DFT results

When amorphous Si55Ba45 oxide is calculated with r²SCAN with HSE06's shift (remark: a learned potential made the glass), the calculated Tauc band gap is 5.91 eV and the index of refraction at 633 nm is 1.662.
We ran r²SCAN with HSE06's shift on Si₀.₇₂Mg₀.₂₃B₀.₀₅O₀.₄₇₆N₀.₈₄₆ glass (remark: a learned potential made the glass) and found that its calculated Tauc band gap is 4.84 eV and its index of refraction at 633 nm is 1.873.
When 66.7Y₂O₃-23.3HfO₂-10SrO glass (mol%) is calculated with r²SCAN with HSE06's shift (remark: a learned potential made the glass), the calculated Tauc band gap is 5.25 eV and the index of refraction at 633 nm is 1.987.
We ran r²SCAN with HSE06's shift on 57.4B₂O₃-16.5P₂O₅-26.1SiO₂ glass (mol%) (remark: a learned potential made the glass) and found that its calculated Tauc band gap is 7.63 eV and its index of refraction at 633 nm is 1.492.
We ran r²SCAN with HSE06's shift on amorphous Al84Sc11Ta5 oxide (remark: a learned potential made the glass) and found that its calculated Tauc band gap is 5.45 eV and its index of refraction at 633 nm is 1.770.
When amorphous Al50Ta50 oxide is calculated with r²SCAN with HSE06's shift (remark: a learned potential made the glass), the calculated Tauc band gap is 4.93 eV and the index of refraction at 633 nm is 1.904.
We ran r²SCAN with HSE06's shift on amorphous Ge36As16Te31Se17 (remark: a learned potential made the glass; this method failed a lab check: Tauc gap, between like materials) and found that its calculated Tauc band gap is 0.731 eV.
We ran r²SCAN with HSE06's shift on 49.7HfO₂-30.1ZrO₂-16.6SiO₂-3.6Al₂O₃ glass (mol%) (remark: a learned potential made the glass) and found that its calculated Tauc band gap is 5.41 eV and its index of refraction at 633 nm is 1.992.
We ran r²SCAN with HSE06's shift on Si₀.₅₇Al₀.₄₃O₁.₀₀₇N₀.₅₁₉ glass (remark: a learned potential made the glass) and found that its calculated Tauc band gap is 5.15 eV and its index of refraction at 633 nm is 1.748.
When 35.6Al₂O₃-51.9ZrO₂-12.6La₂O₃ glass (mol%) is calculated with r²SCAN with HSE06's shift (remark: a learned potential made the glass), the calculated Tauc band gap is 5.43 eV and the index of refraction at 633 nm is 1.954.
When 29Al₂O₃-55.1TiO₂-15.9La₂O₃ glass (mol%) is calculated with r²SCAN with HSE06's shift (remark: a learned potential made the glass), the calculated Tauc band gap is 4.43 eV and the index of refraction at 633 nm is 2.011.
We ran r²SCAN with HSE06's shift on amorphous Si38Ge30Se32 (remark: a learned potential made the glass; this method failed a lab check: Tauc gap, between like materials) and found that its calculated Tauc band gap is 1.00 eV.
We ran r²SCAN with HSE06's shift on amorphous Ge85Si10La5 oxide (remark: a learned potential made the glass) and found that its calculated Tauc band gap is 4.94 eV and its index of refraction at 633 nm is 1.676.
We ran r²SCAN with HSE06's shift on 60.9GeO₂-14.9La₂O₃-24.1TiO₂ glass (mol%) (remark: a learned potential made the glass) and found that its calculated Tauc band gap is 4.65 eV and its index of refraction at 633 nm is 1.941.
We ran r²SCAN with HSE06's shift on 52.4GeO₂-19Nb₂O₅-28.6SiO₂ glass (mol%) (remark: a learned potential made the glass) and found that its calculated Tauc band gap is 4.63 eV and its index of refraction at 633 nm is 1.732.
We ran r²SCAN with HSE06's shift on Al₀.₅₂Si₀.₄₈O₀.₇₄₇N₀.₆₆₂ glass (remark: a learned potential made the glass) and found that its calculated Tauc band gap is 5.01 eV and its index of refraction at 633 nm is 1.814.
We ran r²SCAN with HSE06's shift on 62.4Ta₂O₅-21.1Ga₂O₃-16.5BaO glass (mol%) (remark: a learned potential made the glass) and found that its calculated Tauc band gap is 4.77 eV and its index of refraction at 633 nm is 1.986.
We ran r²SCAN with HSE06's shift on Ge₃₄Se₆₆ glass (remark: a learned potential made the glass; this method failed a lab check: Tauc gap, between like materials) and found that its calculated Tauc band gap is 1.41 eV.
We ran r²SCAN with HSE06's shift on 93ZrO₂·7HfO₂ glass (remark: a learned potential made the glass) and found that its calculated Tauc band gap is 5.05 eV and its index of refraction at 633 nm is 2.206.
When Ge₂₁Se₅₅Te₂₄ glass is calculated with r²SCAN with HSE06's shift (remark: a learned potential made the glass; this method failed a lab check: Tauc gap, between like materials), the calculated Tauc band gap is 1.25 eV.
We ran r²SCAN with HSE06's shift on 29Al₂O₃-47.7HfO₂-23.2SiO₂ glass (mol%) (remark: a learned potential made the glass) and found that its calculated Tauc band gap is 5.89 eV and its index of refraction at 633 nm is 1.818.
We ran r²SCAN with HSE06's shift on As₃₆Se₅₉S₅ glass (remark: a learned potential made the glass; this method failed a lab check: Tauc gap, between like materials) and found that its calculated Tauc band gap is 1.46 eV.
We ran r²SCAN with HSE06's shift on Si₁₅Se₅₃S₃₂ glass (remark: a learned potential made the glass; this method failed a lab check: Tauc gap, between like materials) and found that its calculated Tauc band gap is 1.86 eV.
When 61.3Al₂O₃-19.4HfO₂-19.4SiO₂ glass (mol%) is calculated with r²SCAN with HSE06's shift (remark: a learned potential made the glass), the calculated Tauc band gap is 6.00 eV and the index of refraction at 633 nm is 1.724.
We ran r²SCAN with HSE06's shift on 37.9Al₂O₃-46.9ZrO₂-15.2BaO glass (mol%) (remark: a learned potential made the glass) and found that its calculated Tauc band gap is 5.52 eV and its index of refraction at 633 nm is 1.856.
We ran r²SCAN with HSE06's shift on amorphous Al59Mg34Ta7 oxide (remark: a learned potential made the glass) and found that its calculated Tauc band gap is 5.45 eV and its index of refraction at 633 nm is 1.711.
When Al₀.₃₇La₀.₃₇Hf₀.₂₆O₁.₂₆₈N₀.₂₄₁ glass is calculated with r²SCAN with HSE06's shift (remark: a learned potential made the glass), the calculated Tauc band gap is 4.13 eV and the index of refraction at 633 nm is 2.044.
When 53GeO₂-47ZrO₂ glass (mol%) is calculated with r²SCAN with HSE06's shift (remark: a learned potential made the glass), the calculated Tauc band gap is 5.15 eV and the index of refraction at 633 nm is 1.924.
We ran r²SCAN with HSE06's shift on 36.8Al₂O₃-23.2Ta₂O₅-28.8SiO₂-11.2HfO₂ glass (mol%) (remark: a learned potential made the glass) and found that its calculated Tauc band gap is 5.19 eV and its index of refraction at 633 nm is 1.803.
When In₈Se₆₁S₃₁ glass is calculated with r²SCAN with HSE06's shift (remark: a learned potential made the glass; this method failed a lab check: Tauc gap, between like materials), the calculated Tauc band gap is 1.52 eV.
When Hf₀.₇₂Si₀.₁₈Lu₀.₁O₁.₆₄₅N₀.₂₀₃ glass is calculated with r²SCAN with HSE06's shift (remark: a learned potential made the glass), the calculated Tauc band gap is 4.49 eV and the index of refraction at 633 nm is 2.067.
When 37Al₂O₃-31.5CaO-31.5SiO₂ glass (mol%) is calculated with r²SCAN with HSE06's shift (remark: a learned potential made the glass), the calculated Tauc band gap is 5.91 eV and the index of refraction at 633 nm is 1.627.